Computed values

Within r²SCAN+rVV10, an unsupported (101) nanosheet comprising 6 cationic layers of t-Hf<sub>0.5</sub>Zr<sub>0.5</sub>O<sub>2</sub> (P42/nmc) (indexed on a 3.6 × 3.6 × 5.2 Å cell, Hf and Zr in alternate planes, with 2 H2O taken up on each face, doped with 2 Y for Hf and 1 O vacancy per 45 Å² cell, dopants in the second cation layer at the face with the higher vacuum level before doping) (remark: this method missed its lab check) is found to have an E<sub>seg</sub>(Y) relative to the slab's central layers (negative means segregation is preferred) of -0.092 eV per Y.